Calculated properties

Task: estimate the r2SCAN result for Hf2Ni2SiGe3 (space group Amm2).
Answer: lattice constant a 3.964 Å, lattice constant b 3.656 Å, lattice constant c 16.94 Å, density 9.743 g/cm³ and mean distance to the nearest neighbour 2.390 Å

Q: What does PBEsol give for monoclinic Co₃PtNi₂ (space group P2/m, no. 10) (uniaxial [010] strain of +0.75%)?
A: The lattice constant a is 4.362 Å, the lattice constant b is 2.563 Å, the lattice constant c is 6.117 Å, the density is 11.88 g/cm³, the mean distance to the nearest neighbour is 2.446 Å and the shortest distance from Co to its first shell of neighbours is 2.399 Å.